Calculated properties

r2SCAN run on amorphous InGaZnO4 of low density (5.53 g/cm³), O atom (bonded to 1 In and 3 Ga at 1.88 to 2.62 Å), defect-free, quenched sample 7 (remark: such values missed their lab check; a learned potential made the glass; the sign means little, as η is near 1) finished: oxygen-17 quadrupolar coupling C_Q = -3.64 MHz, EFG tensor asymmetry = 0.95